DFT results

r2SCAN+rVV10 with PBEsol's Born charges and ε∞ gives perovskite-type NdScO3 (stress-free, space group Pnma, pseudocubic axes a ≤ b ≤ c, single domain at 0 K and fixed strain) a static permittivity along a of 23.9, a static permittivity along b of 24.0 and a static permittivity along c of 24.0.
r2SCAN+rVV10 with its own Born charges and ε∞ predicts that perovskite SrTiO3 with 2 Gd for Sr and 1 Sr vacancy in 4 formula units (lowest arrangement found, stress-free, space group Pm, pseudocubic axes a ≤ b ≤ c, single domain at 0 K and fixed strain) (remark: this method missed its lab check; the cell is polar, so this may be a frozen ferroelectric's response; omits the quantum motion that keeps real SrTiO3 non-polar) has a static permittivity along a of 53.5, a static permittivity along b of 34.6 and a static permittivity along c of 85.5.
r2SCAN+rVV10 with its own Born charges and ε∞ predicts that the anatase phase of TiO2 (stress-free, space group I41/amd, the ideal anatase cell's axes a ≤ b, single domain at 0 K and fixed strain) (remark: this method missed its lab check) has a static permittivity along a of 54.8, a static permittivity along b of 54.8 and a static permittivity along c of 26.6.
r2SCAN+rVV10 with PBEsol's Born charges and ε∞ predicts that rutile SnO2 (stress-free, space group P42/mnm, the ideal rutile cell's axes a ≤ b, single domain at 0 K and fixed strain) (remark: this method missed its lab check) has a static permittivity along a of 12.3, a static permittivity along b of 12.3 and a static permittivity along c of 10.0.
r2SCAN+rVV10 with PBEsol's Born charges and ε∞ predicts that Ruddlesden-Popper-type Ba2ZrO4 (stress-free, space group I4/mmm, the ideal Ruddlesden-Popper cell's axes a ≤ b, single domain at 0 K and fixed strain) (remark: functionals give different space groups) has a static permittivity along a of 40.5, a static permittivity along b of 40.5 and a static permittivity along c of 19.7.
r2SCAN+rVV10 with its own Born charges and ε∞ gives perovskite-type PbTiO3 (stress-free, space group P4mm, pseudocubic axes a ≤ b ≤ c, single domain at 0 K and fixed strain) (remark: this method missed its lab check; functionals give different forms of the perovskite cell; the cell is polar, so this may be a frozen ferroelectric's response) a static permittivity along a of 88.8, a static permittivity along b of 88.8 and a static permittivity along c of 23.0.
r2SCAN+rVV10 with its own Born charges and ε∞ gives the 8-formula-unit anatase TiO2 supercell with 6 Hf substituted for Ti (one quasi-random cell, stress-free, space group C2/m, the ideal anatase cell's axes a ≤ b, single domain at 0 K and fixed strain) (remark: this method missed its lab check) a static permittivity along a of 20.4, a static permittivity along b of 19.7 and a static permittivity along c of 14.0.
r2SCAN+rVV10 with PBEsol's Born charges and ε∞ gives SrO (rock salt) (stress-free, space group Fm-3m, pseudocubic axes a ≤ b ≤ c, single domain at 0 K and fixed strain) a static permittivity along a of 17.0, a static permittivity along b of 17.0 and a static permittivity along c of 17.0.
r2SCAN+rVV10 with PBEsol's Born charges and ε∞ gives Ruddlesden-Popper Sr3Hf2O7 (stress-free, space group Cmc21, the ideal Ruddlesden-Popper cell's axes a ≤ b, single domain at 0 K and fixed strain) (remark: not checked against measurements) a static permittivity along a of 27.5, a static permittivity along b of 27.5 and a static permittivity along c of 16.8.
r2SCAN+rVV10 with its own Born charges and ε∞ predicts that anatase TiO2 with 1 Ga for Ti and 1 P for Ti in 8 formula units (lowest arrangement found, stress-free, space group P1, the ideal anatase cell's axes a ≤ b, single domain at 0 K and fixed strain) (remark: this method missed its lab check) has a static permittivity along a of 35.5, a static permittivity along b of 33.7 and a static permittivity along c of 15.4.
r2SCAN+rVV10 with its own Born charges and ε∞ gives rutile-structured TiO2 with 2 yttrium substituted for titanium and 1 missing oxygen atom per 8 formula units (lowest arrangement found, (110) film clamped to the lattice of RuO2, space group Cm, the ideal rutile cell's axes a ≤ b, single domain at 0 K and fixed strain) (remark: this method missed its lab check; the rutile cell is partly reconstructed; for one orientation of the dopants; the cell is polar, so this may be a frozen ferroelectric's response; undoped rutile TiO2 comes out much too soft) a static permittivity along a of 22.4, a static permittivity along b of 29.3 and a static permittivity along c of 47.3.